DFT results

We ran r²SCAN+rVV10 on Pb$_2$FeTaO$_6$(100) (space group I4/m) (5.6 Å film) (remark: not the ground state) and found that its VBM depth below vacuum is 4.39 eV.